Simulation summary

According to DFT-PBE, MgZn3Cd2O6 (space group Cm) (+2% biaxial strain in the (100) plane) has an electron effective mass of 0.13 m_0.